## orthorhombic RhPt5 in Cmmm
DFT-PBEsol results
θ_D from elastic constants: 281.2 K

## MgCrO4 in P21/c
DFT-PBEsol results
θ_D from elastic constants: 202.5 K

## rhombohedral Al7P2As4Sb in R3m
DFT-PBEsol results
θ_D from elastic constants: 390.7 K

## Sc2SiS in R-3m
DFT-PBEsol results
θ_D from elastic constants: 422.5 K

## rhombohedral Sr2PdSe in R-3m
DFT-PBEsol results
θ_D from elastic constants: 223.4 K

## orthorhombic Sc3PS2 in Immm
DFT-HSE06 results
θ_D from elastic constants: 561.7 K

## TaCu in P-6m2
vdW-DF results
θ_D from elastic constants: 250.2 K

## cubic AgAlSn in F-43m
DFT-PBEsol results
θ_D from elastic constants: 176.8 K

## trigonal Hf2S in P-3m1
DFT-PBEsol results
θ_D from elastic constants: 295.9 K

## Li2Nb2Se3Te in P3m1
DFT (LDA) results
θ_D from elastic constants: 346.6 K

## Cs3BO3 in P63/m
DFT-PBEsol results
θ_D from elastic constants: 118.3 K

## orthorhombic ordered In0.8Al0.2P0.8Sb0.2 in Imm2
PET-OMAD-S (machine-learned potential) results
θ_D from elastic constants: 271.7 K

## orthorhombic ordered Ta0.5Nb0.5N in Pmm2
DFT-PBEsol results
θ_D from elastic constants: 702.1 K

## tetragonal Li2ScBS4 in I-4
DFT-PBEsol results
θ_D from elastic constants: 326.7 K

## triclinic InBi3Sb4O12 in P1
DFT-PBEsol results
θ_D from elastic constants: 226.9 K

## orthorhombic CdBiP in I212121
DFT-r2SCAN results
θ_D from elastic constants: 183.4 K

## MgCd2ZnTe4 in I-4
DFT-PBEsol results
θ_D from elastic constants: 177.6 K

## tetragonal MgSc2Zr in P4/mmm
DFT-PBEsol results
θ_D from elastic constants: 339.0 K

## rhombohedral ordered Cd0.25Zn0.75Se0.75Te0.25 in R3m
HISS results
θ_D from elastic constants: 245.4 K

## orthorhombic LaNi2PN in Cmcm
SevenNet-l3i5 (machine-learned potential) results
θ_D from elastic constants: 382.5 K

## CaCu2In in P4/mmm
DFT-HSE06 results
θ_D from elastic constants: 245.4 K

## CaAuAs in P-6m2
optB88-vdW results
θ_D from elastic constants: 206.1 K

## tetragonal MoIr2Zn in P4/mmm
DFT-PBEsol results
θ_D from elastic constants: 401.0 K

## NaAlNH in P63mc
DFT-PBEsol results
θ_D from elastic constants: 716.2 K

## Na4ZnP2 in R-3m
DFT-PBEsol results
θ_D from elastic constants: 282.6 K

## rhombohedral CsIBr2 in R-3m
DFT-HSE06 results
θ_D from elastic constants: 87.25 K

## triclinic BaAlGaSiSe6 in P1
PET-OMat-S (machine-learned potential) results
θ_D from elastic constants: 188.7 K

## orthorhombic BeZn4SeTe4 in Imm2
DFT-PBEsol results
θ_D from elastic constants: 248.4 K

## triclinic GaPOSe3 in P1
MACE-MPA-0 (machine-learned potential) results
θ_D from elastic constants: 204.4 K

## cubic SrPbAlNbO6 in F-43m
DFT-PBEsol results
θ_D from elastic constants: 552.5 K

## trigonal ordered Mg0.375Zn0.625S0.625Se0.375 in P3m1
DFT-PBEsol results
θ_D from elastic constants: 305.1 K

## Sr2Cu2HfSe5 in C2/m
DFT-r2SCAN results
θ_D from elastic constants: 241.0 K